- In3W5O15 (P4/mbm): DFT-r2SCAN volume 13 Å³/atom
- PtPdMgSb (F4̄3m): r2SCAN+rVV10 bulk modulus 135 GPa
- CuBe3AlO5 (R3m), temperature: 300: Boltzmann equation in r2SCAN+U mean width of the phonons, as a share of their frequency, at 300 K by the Boltzmann equation in r2SCAN+U 0.40 %, share of the lattice thermal conductivity that is tunnelling between modes at 300 K by the Boltzmann equation in r2SCAN+U 0.21 %
- PtFeKO₄ (P1̄): r2SCAN+U shear modulus 33 GPa, Young's modulus 86 GPa
- Rh₃Y₄ (R3̄m): DFT-r2SCAN volume 22 Å³/atom
- wakefieldite (VYO₄), temperature: 300: DFT-r2SCAN lattice thermal conductivity along c at 300 K by the Boltzmann equation in r2SCAN 11.47 W/(m K), ratio of the lattice thermal conductivity to the linear expansion at 300 K in r2SCAN 2.61 MW/m; vs experiment: thermal conductivity = 9.5 W/(m K) (single crystal, along c, undoped, approximate literature average)
- Ru₂OCl₆ (C2/m): HSE06+D3 theoretical band gap 1.1 eV
- BeRuSi (Fdd2): HSE06 with spin-orbit coupling where it matters, at 300 K density-of-states mass of the electrons in HSE06 3.03 mₑ
- ZrSc₈N₆ (R3̄): r2SCAN with the coupling to phonons Sommerfeld coefficient γ in r2SCAN 14.82 mJ/(mol K²)
- ScSbO₃ (R3̄): vdW-DF-cx volume 16 Å³/atom
- NiMgO₂ (R3̄m): r2SCAN+U density 5.18 g/cm³, energy above competing phases 10 meV/atom
- Al₂La₃I₄ (P3̄m1): DFT-r2SCAN width of the hyperbolic range of photon energy 0.30 eV, chroma C* 14, lightness L* 55, redness a* 10, yellowness b* 9, least plasma energy over polarisations 0.04 eV
- Ta₂Al₂BeO₉ (R3̄c): DFT-HSE06 theoretical band gap 5.3 eV
- SrK₆I₈ (Fm3̄m): DFT-r2SCAN formation energy -1.8 eV/atom
- Nb₂MgSi₂ (P4/mbm): DFT-r2SCAN density 5.52 g/cm³, energy above competing phases 76 meV/atom, cohesive energy 5.25 eV/atom, states at Fermi level 0.59 per eV per atom
- zinc-blende BeS (F4̄3m): Boltzmann equation in r2SCAN share of the lattice thermal conductivity that is tunnelling between modes at 300 K by the Boltzmann equation in r2SCAN 0.50 %, ratio of the best direction's lattice thermal conductivity to the worst's at 300 K by the Boltzmann equation in r2SCAN 1.00, lattice thermal conductivity in its worst direction at 300 K by the Boltzmann equation in r2SCAN 149.82 W/(m K), mean width of the phonons, as a share of their frequency, at 300 K by the Boltzmann equation in r2SCAN 0.31 %, mean lattice thermal conductivity in r2SCAN at 300 K 149.8 W/(m K)
- YCa₄O₅ (I4/m), (110) surface: DFT-r2SCAN work function 3.0 eV
- Sc₃N₂Se (P6₃/mmc): a learned potential, on a structure that the potential relaxed and DFT didn't volume by a learned potential, on a structure that it relaxed and DFT didn't 13.70 Å³ per atom, formation energy by a learned potential, on a structure that it relaxed and DFT didn't -1.955 eV per atom, energy above rivals by a learned potential, on a structure that it relaxed and DFT didn't 66 meV per atom
- CaLi₂Se₂ (P3̄m1), bands: hse06, direction: fastest, kelvin: 300, field: 100, length: 50: ensemble Monte Carlo (on r2SCAN's valleys corrected by HSE06) drift velocity of electrons at 100 kV/cm 0.48 10⁷ cm/s, mean energy of electrons at 100 kV/cm 0.046 eV, mean velocity of electrons over their first 50 nm at 100 kV/cm 0.47 10⁷ cm/s, electron mobility along the field by Monte Carlo 56 cm²/(V s)
- Sr2CeO4 (Pnma), (100) surface: DFT-r2SCAN ionization energy 4.2 eV
- PbBe15O16 (P3): DFT-r2SCAN volume 8 Å³/atom
- Ni₂SeO₃F₂ (Pnma), temperature: 300: DFT-HSE06 (remark: without scattering by spins) lattice thermal conductivity in its best direction at 300 K by the Boltzmann equation in HSE06 7.71 W/(m K), mean lattice thermal conductivity with one isotope of each element at 300 K by the Boltzmann equation in HSE06 6.31 W/(m K), lattice thermal conductivity along a at 300 K by the Boltzmann equation in HSE06 5.70 W/(m K), lattice thermal conductivity along b at 300 K by the Boltzmann equation in HSE06 7.71 W/(m K), lattice thermal conductivity along c at 300 K by the Boltzmann equation in HSE06 5.25 W/(m K)
- LaHSe (P6₃/mmc): r2SCANh net magnetic moment 0.0 μB/atom
- Zn₂Mg₃Sr (P6/mmm): DFT-r2SCAN density 3.40 g/cm³, energy above competing phases 23 meV/atom, cohesive energy 1.78 eV/atom, states at Fermi level 0.59 per eV per atom